Crystal & Method & Closest atomic contact across the interface [Å] & Interface dipole barrier [eV] \\
\hline
Cmcm TaB(001) on P42/mbc SeO2(100) & r2SCAN+rVV10 & 2.01 & -2.59 \\
P6/mmm TaB2(0001) on Cmcm CaSO4(001) & r2SCAN+rVV10 & 2.20 & 1.08 \\
Ti$_{3}$InN(100)/AlAs(110) interface & r2SCAN+rVV10 & 2.11 & -1.02 \\
Zr(0001)/trigonal La$_{2}$O$_{3}$(0001) interface & r2SCAN+rVV10 & 2.15 & 2.24 \\